| Crystal | Symmetry | Case | Method | Remark | Shortest Re–Te bond length, q = 0 [Å] | Re off-site displacement, q = 0 [Å] | Shortest Re–Te bond length, q = -1 [Å] | Re off-site displacement, q = -1 [Å] |
|---|---|---|---|---|---|---|---|---|
| CdMg3Te4 | P-43m, #215 | Re at the Mg position, ordered phase of the alloy | r2SCAN+rVV10 | this charge state isn't settled | 2.69 | 0.00 | 2.72 | 0.00 |